Formula, Space group, System, Method, Remark, Result
RuAl, Pm-3m, "randomly distributed substitutional Pt on Ru sites, mean over directions with stationary atoms, defect-to-lattice-site ratio 11.8:100, or 24% of the ruthenium positions", r²SCAN + Kubo-Greenwood on PBEsol geometries, -, residual (zero-temperature) resistivity 13.6 μΩ-cm; ρ_res/c (c = defect concentration) 1.2 μΩ cm per % of sites
NiSi, Pnma, "randomly distributed substitutional Cu on Ni sites, mean over directions with stationary atoms, defect-to-lattice-site ratio 12.0:100, or 24% of the nickel positions", r²SCAN + Kubo-Greenwood on PBEsol geometries, "a cell changed shape, which a film might not allow", residual (zero-temperature) resistivity 16.7 μΩ-cm; ρ_res/c (c = defect concentration) 1.4 μΩ cm per % of sites
Mo, Im-3m, "randomly placed W atoms on Mo sites, 12.0 per 100 lattice sites, atoms at rest, averaged over directions", PBEsol + Kubo-Greenwood, "the extrapolation to zero broadening is over 20% unsure; spin-orbit coupling, which is left out, would probably raise it", residual (zero-temperature) resistivity 0.67 μΩ-cm; ρ_res/c (c = defect concentration) 0.056 μΩ cm per % of sites
W, Im-3m, "randomly distributed substitutional Sn on W sites, concentration of 6.0 per 100 host sites, no thermal vibrations, isotropic average", r²SCAN + Kubo-Greenwood on PBEsol geometries, "spin-orbit coupling, which is left out, would probably raise it", residual (zero-temperature) resistivity 83.3 μΩ-cm; ρ_res/c (c = defect concentration) 14 μΩ cm per % of sites
NiSi2, Fm-3m, "randomly placed Cu atoms on Si sites, 12.1 per 100 lattice sites, or 18% of the Si sites, atoms at rest, averaged over directions", r²SCAN + Kubo-Greenwood on PBEsol geometries, "over 15% unsure, as the sampled cells differ", residual (zero-temperature) resistivity 47.6 μΩ-cm; ρ_res/c (c = defect concentration) 3.9 μΩ cm per % of sites
Nb3Al, Pm-3n, "random vacancies on the Al sublattice, mean over directions with stationary atoms, defect-to-lattice-site ratio 6.2:100, or 25% of the aluminum positions", LDA + Kubo-Greenwood on PBEsol geometries, the lattice partly rebuilt itself on relaxing; not fully relaxed, residual (zero-temperature) resistivity 80.8 μΩ-cm; ρ_res/c (c = defect concentration) 13 μΩ cm per % of sites
Ta, Im-3m, "randomly distributed substitutional Ge on Ta sites, concentration of 3.0 per 100 host sites, no thermal vibrations, isotropic average", LDA + Kubo-Greenwood on PBEsol geometries, -, residual (zero-temperature) resistivity 17.0 μΩ-cm; ρ_res/c (c = defect concentration) 5.7 μΩ cm per % of sites
Al, Fm-3m, "randomly distributed substitutional Ar on Al sites, concentration of 5.8 per 100 host sites, no thermal vibrations, isotropic average", PBEsol + Kubo-Greenwood, "the lattice partly rebuilt itself on relaxing; a cell changed shape, which a film might not allow", residual (zero-temperature) resistivity 33.2 μΩ-cm; ρ_res/c (c = defect concentration) 5.8 μΩ cm per % of sites
Ru, P63/mmc, "randomly distributed substitutional Sn on Ru sites, concentration of 12.0 per 100 host sites, no thermal vibrations, isotropic average", r²SCAN + Kubo-Greenwood on PBEsol geometries, -, residual (zero-temperature) resistivity 86.6 μΩ-cm; ρ_res/c (c = defect concentration) 7.2 μΩ cm per % of sites
CuAl2, I4/mcm, "randomly distributed substitutional Re on Cu sites, mean over directions with stationary atoms, defect-to-lattice-site ratio 11.9:100, or 36% of the copper positions", r²SCAN + Kubo-Greenwood on PBEsol geometries, not fully relaxed, residual (zero-temperature) resistivity 105 μΩ-cm; ρ_res/c (c = defect concentration) 8.8 μΩ cm per % of sites
CoSi2, Fm-3m, "randomly distributed substitutional Cu on Co sites, mean over directions with stationary atoms, defect-to-lattice-site ratio 12.1:100, or 36% of the cobalt positions", r²SCAN + Kubo-Greenwood on PBEsol geometries, the extrapolation to zero broadening is over 20% unsure, residual (zero-temperature) resistivity 19.4 μΩ-cm; ρ_res/c (c = defect concentration) 1.6 μΩ cm per % of sites
Al3Sc, Pm-3m, "randomly distributed substitutional Ge on Al sites, mean over directions with stationary atoms, defect-to-lattice-site ratio 2.9:100, or 4% of the aluminum positions", r²SCAN + Kubo-Greenwood on PBEsol geometries, "over 15% unsure, as the sampled cells differ; the extrapolation to zero broadening is over 20% unsure", residual (zero-temperature) resistivity 4.8 μΩ-cm; ρ_res/c (c = defect concentration) 1.7 μΩ cm per % of sites
TiSi2, Cmcm, "randomly distributed O interstitials, 6.1 per 100 lattice sites, begun on the site that a later DFT search found, atoms at rest, averaged over directions", LDA + Kubo-Greenwood on PBEsol geometries, not checked against measurements, residual (zero-temperature) resistivity 127 μΩ-cm; ρ_res/c (c = defect concentration) 21 μΩ cm per % of sites
NiAl, Pm-3m, "randomly distributed substitutional Ti on Al sites, mean over directions with stationary atoms, defect-to-lattice-site ratio 11.8:100, or 24% of the aluminum positions", LDA + Kubo-Greenwood on PBEsol geometries, -, residual (zero-temperature) resistivity 75.8 μΩ-cm; ρ_res/c (c = defect concentration) 6.4 μΩ cm per % of sites
Al3Ti, I4/mmm, "antisite disorder, D022 structure, long-range order parameter 0.50, where 1 is ordered and 0 random, begun with parallel moments, atoms at rest, averaged over directions, two spin channels in parallel", r²SCAN + Kubo-Greenwood on PBEsol geometries, "not checked against measurements; spin mixing could raise it; a cell changed shape, which a film might not allow; this functional tends to overestimate metals' moments; relaxed without spin", residual (zero-temperature) resistivity 147 μΩ-cm